* orthorhombic Pb2SnSe3 (No. 69): optB88-vdW (remark: doubtful: it includes the strain energy of another functional's geometry) energy relative to the P2/m order 2.339 meV/atom
* monoclinic ZrPtS4 (No. 13): r²SCAN+SOC (remark: doubtful: it includes the strain energy of another functional's geometry) energy relative to the P2/m order -13.78 meV/atom
* orthorhombic Y2GaAlN4 (No. 74), Imma configuration, 46% heteroatomic pairs: PBEsol energy relative to the P2/m order 8.237 meV/atom
* monoclinic Ta3NbC2 (No. 8): MACE-MPA-0 (machine-learned potential) energy relative to the P2/m order 1.768 meV/atom
* NaLi2F3 (P-3m1): PBEsol energy relative to the P2/m order -23.69 meV/atom
* TaNbW2 (C2/m), C2/m order with 67% unlike pairs: revPBE (remark: doubtful: it includes the strain energy of another functional's geometry) energy relative to the P2/m order -6.794 meV/atom
* monoclinic WMo3 (No. 12), Immm ordered phase: EAM (force field) energy relative to the P2/m order 1.703 meV/atom